DFT results

gas-phase dissociation Sn(dmamp)2 → Sn(dmamp) + dmamp, dmamp: 1-dimethylamino-2-methyl-2-propoxo; ωB97M-V//ωB97X-D3(BJ) (remark: not checked against measurements); dissociation energy at 0 K 4.09 eV
clean W(110), surface W atom (bonded to H and 10 W, and to C of the adsorbate; level with the adsorbate-free surface's top heavy atom; one of 3 alike) beside reacted GaMe3 (split into CH3Ga (on W) and 2 × CH3 (on W)), at a coverage of 0.88/nm²; r2SCAN ΔSCF on r2SCAN+rVV10 geometries (remark: its lab check passed, but had no case like this; other products may be lower); W 4f7/2 core-level binding energy (CLBE, Fermi-level reference, aligned to one measured peak) 31.25 eV; W 4f7/2 BE shift from the substrate signal -0.14 eV; initial-state W 4f7/2 chemical shift referenced to the substrate signal 0.03 eV; W 4f7/2 final-state shift vs. the substrate line -0.17 eV
amorphous In-Ga oxide (In:Ga = 1:2), O atom (bonded to 2 In and 1 Ga at 1.88 to 2.33 Å), defect-free, quenched sample 2; r2SCAN with semicore states (remark: such values missed their lab check; a learned potential made the glass; the sign means little, as η is near 1); electric quadrupole coupling constant C_Q of the O-17 nucleus 4.85 MHz
gas-phase dissociative electron attachment e⁻ + InMe(OMe)2 → In(OMe)2 + CH3⁻; ωB97M-V//ωB97X-D3(BJ) (remark: not checked against measurements); 0 K thermochemical limit for the reaction 2.60 eV
V<sub>3</sub>B<sub>4</sub> (Immm, orthorhombic); DFT-HSE06 (remark: not checked against measurements); G/A (ballistic) across (001) 0.690 ×10¹⁵ S/m²; G/A (ballistic) across (100) 0.843 ×10¹⁵ S/m²; G/A (ballistic) across (010) 0.749 ×10¹⁵ S/m²; G/A (ballistic) across (110) 0.763 ×10¹⁵ S/m²; G/A (ballistic) across (101) 0.837 ×10¹⁵ S/m²; G/A (ballistic) across (011) 0.745 ×10¹⁵ S/m²
non-crystalline In–Ga–Zn oxide with [In]:[Ga]:[Zn] = 2:1:1, O atom (bonded to 3 In and 1 Zn; 3.31 Å from the defect) at an O vacancy holding one H (charge -1; as H on metal; the missing O was bonded to 3 In and 1 Zn; nearest metals Zn at 1.8 Å, In at 2.2 Å, In at 2.7 Å, In at 2.8 Å and In at 3.4 Å); HSE06 on r2SCAN geometries (remark: such values missed their lab check; a learned potential made the glass; it may ionize in a larger cell; metals trap two of the electrons, and in HSE06 such forms are almost never as stable as charge +1; the sign means little, as η is near 1); electric quadrupole coupling constant C_Q of the O-17 nucleus -3.24 MHz
amorphous phosphosilicate with a 1:8 phosphorus-to-silicon atom ratio (represented by Si<sub>32</sub>P<sub>4</sub>O<sub>74</sub>), reaction P-O + HF → P-F + H-O of one molecule with one P-O bond, one representative 1.56 Å P–O bond in a 143° P–O–Si linkage, with 4 O ligands on the attacked P and 1 P and 1 Si on the leaving O; transition-state theory on r2SCAN+rVV10 (remark: not checked against measurements; the glass is a bond-switching model; other bonds change too; may be several orders of magnitude too high; the highest of 3 saddles; the H passes by way of another atom; a higher saddle may lie on the way; no tunnelling or back reaction); log₁₀ of the elementary-step rate constant in s⁻¹ once the molecule has reached the bond, at 25 °C -12.9; log10(r/s⁻¹) for the per-bond rate r at 25 °C and an equilibrium gas pressure of 1 bar -12.9
gas-phase conversion of ScCl<sub>3</sub> to Sc(SiCl<sub>3</sub>)Cl<sub>2</sub> via silylation by SiHCl<sub>3</sub> with release of HCl; collision-limit rate theory on ωB97M-V//ωB97X-D3(BJ) (remark: not checked against measurements; no saddle was found, and the real rate may be far lower; a second search found a slower path, over a saddle); upper-bound log₁₀[k<sub>∞</sub>(100 °C)/(cm³ molec⁻¹ s⁻¹)] -30.4; upper-bound log₁₀[k<sub>∞</sub>(200 °C)/(cm³ molec⁻¹ s⁻¹)] -26.1; upper-bound log₁₀[k<sub>∞</sub>(300 °C)/(cm³ molec⁻¹ s⁻¹)] -23.2; upper-bound log₁₀[k<sub>∞</sub>(400 °C)/(cm³ molec⁻¹ s⁻¹)] -21.3
ZnGaInO<sub>4</sub> (P2/m, monoclinic), Ga-site W, ordered-cation model, N↑ − N↓ equivalent to 0 μB at q = +3 and 1 μB at q = +2; DFT-r2SCAN (remark: such barriers missed their lab check, and real ones can be far lower); classical barrier to hole trapping by the defect in charge state +2, from configuration-coordinate curves 0.07 eV
Chevrel-phase Mo<sub>6</sub>LuSe<sub>8</sub>, at the r2SCAN equilibrium geometry; LAK + Boltzmann transport with a constant relaxation time (remark: the same calculation in r2SCAN missed its lab check on Hall coefficients for a constant mean free path; the mean Hall coefficient's sign depends on the scattering that is assumed; so anisotropic that a polycrystal's value can lie far from the mean); normal Hall coefficient at 295 K (low field along a, negative for n-type conduction) 13.7 ×10⁻¹⁰ m³/C; weak-field ordinary Hall constant at 295 K for a c-axis field (positive if hole-like) -22.0 ×10⁻¹⁰ m³/C; orientation-averaged normal Hall coefficient at 295 K (low field, negative for n-type conduction) 1.78 ×10⁻¹⁰ m³/C
zinc-blende InP, Si interstitial, q = +2; HSE06 (partly with r2SCAN force constants) + T-matrix (remark: not checked against measurements; the defect's scattering is probably a little low; a weak resonance can come from the cell's size); phonon frequency at the scattering resonance 3.1 THz
undercoordinated Si atom with three O neighbours near the interface in model 4 of SiO<sub>2</sub> on Si(001), 3.3 Å into the amorphous SiO2 from interface 1, total charge 0, reaction: Si• + H2 → Si-H + H; r2SCAN + transition-state theory with a kT/h prefactor (remark: one path at one site in one model; the same calculation in HSE06 missed its lab check); log10 of the ZPE-corrected forward rate constant in s⁻¹ at 125 °C 7.8; log10 of the ZPE-corrected forward rate constant in s⁻¹ at 400 °C 10.1
dehydrated a-SiO<sub>2</sub> (strained, exposed Si sites, 1.4 free OH nm⁻²), surface Si atom (bonded to 4 O, and to C of the adsorbate; 1.5 Å below the adsorbate-free surface's top heavy atom) beside intact adsorbed 1,3-dimethylimidazol-2-ylidene, at a coverage of 0.69/nm²; HSE06 ΔSCF on r2SCAN+rVV10 geometries (remark: its lab check passed, but had no case like this; one small patch, and a learned potential made the glass; the surface is metastable, as it has a lower form); E<sub>B</sub>(Si 2p3/2) (adsorbate-free surface E<sub>vac</sub> = 0, calibrated to one experimental line) 108.77 eV; Si 2p3/2 BE shift from the substrate signal -0.09 eV
am-Ta<sub>40</sub>W<sub>35</sub>Si<sub>25</sub>, NM calculation, pair cutoffs r<sub>i</sub> + r<sub>j</sub> + 0.45 Å from covalent radii; DFT-r2SCAN (remark: a learned potential made the glass); ⟨d(Si–Si)⟩ 2.51 Å; average Si-Ta interatomic distance between neighbors 2.73 Å; ⟨d(Ta–Ta)⟩ 3.17 Å; average Si-W interatomic distance between neighbors 2.65 Å; average Ta-W interatomic distance between neighbors 3.04 Å; ⟨d(W–W)⟩ 2.90 Å
Au (Fm-3m, cubic), isolated [111] nanowire with a diameter of 0.56 nm, made, temperature 300 K, axial current flow, 10 atoms in the 1D unit cell; PBEsol + non-self-consistent spin-orbit coupling on rescaled r2SCAN geometries (remark: not checked against measurements; partly reconstructed from the ideal cut); conductance in the ballistic limit 3.00 G₀; area-normalized ballistic conductance 0.966 ×10¹⁵ S/m²; ratio of ballistic conductance per cross-sectional area to that of the bulk 1.13; (σ/τ)/(σ/τ)_bulk at equal constant τ 0.957
the reaction CH3N(CH)CH2CH2N(CH3)CH3* → CH3N(CH)CH2CH2N(CH2)CH3* + H* on Al/Co-terminated CoAl(110); harmonic transition-state theory on r2SCAN+rVV10//rev-vdW-DF2 (remark: the same calculation in rev-vdW-DF2 missed its lab check on barriers; the slab's lower magnetic state isn't used); base-10 logarithm of the forward reaction rate constant in s⁻¹ at 200 °C 5.6; base-10 logarithm of the forward reaction rate constant in s⁻¹ at 300 °C 6.7; base-10 logarithm of the forward reaction rate constant in s⁻¹ at 400 °C 7.5; base-10 logarithm of the per-site reverse rate constant in s⁻¹ at 300 °C and unit coverages 3.8
hydroxylated m-ZrO<sub>2</sub>(-111) with 4.5 bridging OH/nm², reaction O-H* + MoO2Br2 → O-MoO2Br* + HBr, A = 1.33 nm² per cell; optB88-vdW//r2SCAN+rVV10 (remark: r2SCAN+rVV10 missed its lab check on barriers); apparent activation energy relative to the separated reactants -1.83 eV
amorphous In-Ga-Zn oxide (In:Ga:Zn = 5:1:6), O atom (bonded to 4 In at 2.13 to 2.55 Å), defect-free, quenched sample 3; DFT-r2SCAN (remark: such values missed their lab check; a learned potential made the glass); electric quadrupole coupling constant C_Q of the O-17 nucleus 2.74 MHz; electric field gradient asymmetry parameter 0.61
first transition state (TS1) for HF<sub>2</sub>⁻ attack on SiH<sub>2</sub>(OH)-SnH<sub>3</sub> (a cluster representing SiGeSn) leading to Si–Sn bond rupture in water, 3 further explicit waters, etchant at 1 mol/L, direct path with no adduct; at this point: Si-F forms, Si-Sn breaks and 2 H transfers; B3LYP-D4/C-PCM; length of the Si–Sn bond to the leaving group 2.634 Å; imag. freq. (abs. value) 255 1/cm; Si···F distance for the bond being formed 2.340 Å; bond angle between the attacking and departing groups 175 °
hydroxylated (0001) surface of α-Al<sub>2</sub>O<sub>3</sub> with a bridging OH density of 15.3 nm⁻², reaction O-H* + SiHCl3 → O-SiHCl2* + HCl (first ligand exchange), A = 1.37 nm² per surface cell; transition-state theory on RPBE//r2SCAN+rVV10 (remark: r2SCAN+rVV10 missed its lab check on barriers); lg(r/s⁻¹) per free surface site, gas → TS, 1 Torr, 100 °C -14.9; lg(r/s⁻¹) per free surface site, gas → TS, 1 Torr, 200 °C -11.6; lg(r/s⁻¹) per free surface site, gas → TS, 1 Torr, 300 °C -9.4; lg(r/s⁻¹) per free surface site, gas → TS, 1 Torr, 400 °C -7.9
Al(CH3CH(CH2)CH3)2(Me-amd) adsorbed on Al-terminated θ-CuAl2(001), Me-amd: N,N'-dimethylacetamidinate; optB88-vdW//rev-vdW-DF2 (remark: the same calculation in rev-vdW-DF2 missed its lab check on binding energies); G<sub>ads</sub> (harmonic), 10 Pa, 200 °C -0.35 eV; G<sub>ads</sub> (harmonic), 10 Pa, 300 °C 0.02 eV; G<sub>ads</sub> (harmonic), 10 Pa, 400 °C 0.39 eV
zinc-blende GaAs (F-43m), F on As's site, in its lowest form at each charge; DFT-HSE06; relaxation volume in charge state 0 -12.7 Å3; (dE_f/dε_∥)_min over orientations, (001) biaxial strain, tension positive, q = 0 -5 meV/%; max. slope of formation energy vs. (001) biaxial tensile strain across orientational variants of the defect, charge 0 206 meV/%; strain sensitivity of the defect formation energy under [110] uniaxial tensile stress, signed minimum over orientations (q = 0) -2 meV/%; strain derivative of the defect formation energy for uniaxial stress along [110] (tensile strain positive), charge state 0, maximum over defect orientations 128 meV/%
beta-Ga<sub>2</sub>O<sub>3</sub> (C2/m, monoclinic), interstitial Ga, charge +2, spin 1/2, about Cs symmetry, nucleus: O with 3 Ga at 1.85 to 1.98 Å, 2.94 Å from the atom with the most spin, mean of 2 alike; r2SCAN on HSE06 geometries (remark: this charge is never the stable one; in a test radical the isotropic part was over 25% off the all-electron value); ¹⁷O hyperfine coupling (A<sub>xx</sub> + A<sub>yy</sub> + A<sub>zz</sub>)/3 -89.0 MHz; anisotropic ¹⁷O hyperfine coupling constant b (A∥ = a + 2b) -13.0 MHz
Si(111):H with one H on every atop site, band of the Si-H stretch of SiH bonded to three Si (3 modes per cell) at the reacting site after the step Si-H* + MoO2Cl2 → Si-MoO2Cl* + HCl, in-plane cell area of 1.2 nm²; r2SCAN+rVV10 (remark: the product may have lower forms); minimum harmonic wavenumber among the band's modes 2165 1/cm; highest harmonic normal-mode frequency within the band 2174 1/cm
m-HfO<sub>2</sub>, Hf-site Mn, charge -1, spin 2, about C1 symmetry, nucleus: Mn with 6 O at 1.88 to 2.26 Å, part of the defect and with the most spin; DD-PBE0 on HSE06 geometries; net spin within the atom's Voronoi cell 3.832 electrons
rock-salt ZrAs, at the r2SCAN equilibrium geometry; r2SCAN + SOC + Boltzmann transport with a constant mean free path (remark: the same calculation in r2SCAN missed its lab check; the lattice has imaginary phonons at 295 K in one or more functionals); ordinary low-field Hall coefficient R<sub>H</sub> at 295 K (negative for electrons) -1.96 ×10⁻¹⁰ m³/C
initially clean AlN(10-10) with 2.2 adsorbed HCl molecules per nm², surface area of 0.93 nm² per cell; r2SCAN+rVV10; mean net atomic charge (Bader) of added H with 1 N neighbors 0.40 e; mean H-N bond length for added hydrogen bonded to 1 N 1.025 Å
O interstitial in 4:2:3 (In:Ga:Zn) amorphous In-Ga-Zn oxide, at a site where it rests at charge 0 as a peroxide ion, with O bonded to Ga at 1.96 Å, Zn at 2.07 Å, and O bonded to Zn at 2.19 Å, In at 2.29 Å, In at 2.37 Å; DD-PBE0 (remark: a learned potential made the glass; not checked against measurements, and a related check on crystals missed; a single hole may be bound too weakly; one site in one model); defect correlation energy U_eff -1.45 eV
gaseous Se(vinyl), name: vinylselenium; ωB97M-V//ωB97X-D3(BJ) (remark: a ground state's spin is unsure); E(cation, rearranged minimum) − E(cation, neutral geometry) -0.15 eV
3C-SiC, defect pair of a vacancy on the C sublattice and a vacancy on the C sublattice, 3C polytype, charge +1, spin 1/2, about Cs symmetry, nucleus: Si with 2 C at 2.02 Å and 3 Si at 2.38 to 2.63 Å, 2.63 Å from the atom with the most spin; PBEsol on HSE06 geometries (remark: the isotropic part lacks core polarization); ²⁹Si isotropic hyperfine coupling constant 33.3 MHz; anisotropic part b of the silicon-29 hyperfine interaction (where A∥ = a + 2b) -6.57 MHz
gaseous Ir(PH3)⁺, triplet, cation of: (phosphine)iridium; ωB97X-D3(BJ); vibrational zero-point energy 0.771 eV; ω<sub>min</sub> (harmonic) 397 1/cm; highest harmonic vibrational frequency 2546 1/cm
gas-phase dissociation V(O)Me3⁺ (rearranged) → V(O)Me2 + CH3⁺; ωB97M-V//ωB97X-D3(BJ) (remark: not checked against measurements; unsure, as CCSD(T) disagrees); E<sub>diss</sub> at 0 K 4.71 eV